DFT results

Task: estimate the rev-vdW-DF2 result for the reaction SiHI2* → SiI2* + H* on Mo(111) (remark: not checked against measurements).
Answer: ΔE of reaction with adsorbates at infinite separation -0.42 eV

Task: estimate the rev-vdW-DF2 result for CH4(ads) → CH3(ads) + H(ads) on the Ru(10-11) surface (remark: not checked against measurements).
Answer: ΔE of reaction with adsorbates at infinite separation -0.69 eV